We ran PET-OMat-S (machine-learned potential) on a neutral Ti vacancy (site 2 of 3) in HfTi3VN5 (Cm) (30-atom cell, from the pure elements) and found that its formation enthalpy is 2.66 eV.

We ran evGW0@r2SCAN on a neutral O interstitial in trigonal Ba<sub>3</sub>OS<sub>2</sub> (P-3m1) (24-atom cell) and found that its calculated largest spacing between adjacent energy levels near the Fermi level is 3.305 eV and its calculated gap between the highest occupied and lowest unoccupied levels is 3.305 eV.

When Ag3AuSn (Cm) is calculated with PET-OMat-S (machine-learned potential), the K<sub>0</sub> is 82 GPa.

We ran HSE06 hybrid DFT on substitutional Sn on the Si site in trigonal NiSiP<sub>2</sub> (P3m1) (25% Sn) and found that its mean density of states in a window of roughly ±0.4 eV centred on E<sub>F</sub> is 0.246 states/eV per atom.

We ran sX-LDA on rhombohedral AcTlSe<sub>2</sub> (R-3m) and found that its calculated energy gap is 2.15 eV.

When substitutional Sb on the Si site in tetragonal Co<sub>2</sub>HfSi<sub>2</sub> (I4/mmm) (1 in 10) is calculated with r2SCAN meta-GGA, the cell parameter a is 3.728 Å, the c-axis lattice parameter is 9.712 Å, the average distance from the dopant site to its 5 nearest neighbors is 2.421 Å and the lattice volume change on a per-atom basis is 3.292 %.

When substitutional Nb on the W site in tetragonal HfWTi<sub>2</sub>O<sub>8</sub> (P-4m2) (1 in 4) is calculated with r2SCAN+SOC, the mean density of states in a window of roughly ±0.4 eV centred on E<sub>F</sub> is 0.294 states/eV per atom.

We ran DFT-LDA on a (010)-oriented monoclinic Sr<sub>5</sub>SnSe<sub>6</sub> surface (C2/m) (19.6 Å film) and found that its electron affinity χ is 1.45 eV.

When monoclinic PtTa<sub>2</sub>S<sub>2</sub>Se<sub>4</sub> (C2/m) is calculated with DFT-LDA, the calculated energy gap is 0.00 eV.

When orthorhombic W<sub>2</sub>Mo (Cmmm) is calculated with r2SCAN-L, the mean density of states in a window of roughly ±0.4 eV centred on E<sub>F</sub> is 0.494 states/eV per atom.

We ran SevenNet-0 (machine-learned potential) on orthorhombic TaPt (Pmma) (remark: without LO-TO splitting) and found that its highest-frequency Γ mode without LO–TO splitting is 152 1/cm.

We ran HSE06 hybrid DFT on a (11-20) thin film of GdCuO<sub>2</sub> (about 7 Å thick (on the ordered crystal's own axes), with La for the outermost Gd) and found that its maximum spin magnetic moment on a single atom is 6.910 μ_B.

We ran DFT (PBEsol) on a (0001)-oriented trigonal In<sub>2</sub>Au<sub>2</sub>Sn surface (P-3m1) (12.8 Å film) (remark: doubtful) and found that its mean density of states in a window of roughly ±0.2 eV centred on E<sub>F</sub> is 0.393 states/eV per atom.

When substitutional Zr on the Ti site (site 3 of 4) in monoclinic Ti<sub>4</sub>Nb<sub>3</sub>VN<sub>8</sub> (Cm) (1 in 12) is calculated with HSE06 hybrid DFT, the ΔE<sub>sub</sub> is 0.28 eV.

When neutral B at an interstitial site in tetragonal Mg<sub>2</sub>RuPt<sub>9</sub> (P4/mmm) (24-atom cell) is calculated with HSE06 hybrid DFT, the mean density of states in a window of roughly ±0.4 eV centred on E<sub>F</sub> is 0.616 states/eV per atom.

We ran r2SCAN meta-GGA on orthorhombic NiZn<sub>6</sub> (Cmcm) and found that its mean density of states in a window of roughly ±0.4 eV centred on E<sub>F</sub> is 0.255 states/eV per atom.